Simulation summary

| crystal | symmetry | method | Frohlich parameter (hole) | electron polaron coupling constant α |
|---|---|---|---|---|
| Rb6Au2I3Br | C2/m, No. 12 | r2SCAN meta-GGA | 10 | 3.9 |
| Rb4AuICl2 | P2/m, No. 10 | r2SCAN meta-GGA | 8.5 | 4.2 |